{"formula": "SrAs2O6", "sg": "P-31m", "case": "(10-11) surface", "xc": "r2SCAN+rVV10", "surface formation energy [J/m²]": 0.88}
{"formula": "Sn₅Mn₉Nb₄TaTi", "sg": "#82", "case": "double counting: fixed, bands: r2scan, kelvin: 600", "xc": "r2SCAN+DMFT at 600 K with a fixed double counting", "proportion of states on the magnetic ions at the poorer edge of the DMFT band gap, defined as 0 if the gap is absent or set by a broad band [%]": 0.00}
{"formula": "Sb₃S₄", "sg": "#14", "xc": "r2SCAN+rVV10", "crystallographic density Dx [g/cm³]": 4.54, "E_hull (compound itself excluded from the hull) [meV atom⁻¹]": 8, "E_coh [eV per atom]": 3.25}
{"formula": "TaMnBaO₅", "sg": "#2", "xc": "r2SCAN+U", "crystallographic density Dx [g/cm³]": 7.03, "E_hull (compound itself excluded from the hull) [meV atom⁻¹]": 43}
{"formula": "Cu2V3O6", "sg": "P-1", "xc": "r2SCAN+U", "energy lowering from the trial's own spin structure to the most stable one found, whether collinear or non-collinear [meV per magnetic atom]": 0.0, "stabilisation energy of non-collinear magnetic order at fixed crystal structure [meV per magnetic atom]": 0.0, "noncollinear stabilization energy relative to the most stable collinear configuration [meV per magnetic atom]": 0.0, "E(lowest coplanar or collinear) − E(noncoplanar) [meV per magnetic atom]": 0.0, "EFM − E_min (minimum over collinear and non-collinear orders) [meV per magnetic atom]": 11, "net magnetization μ₀M with unconstrained spin directions [T]": 0.00}
{"formula": "RuFeY(001) surface", "sg": "#74", "xc": "DFT (r2SCAN)", "surface formation energy [J/m²]": 1.83}
{"formula": "SnCo₃Fe₂", "sg": "#12", "xc": "DFT (r2SCAN)", "atomic volume [A^3/atom]": 12.8}
{"formula": "AgAs3", "sg": "I-42d", "case": "(001) surface", "xc": "r2SCAN+rVV10", "surface formation energy [J/m²]": 0.51}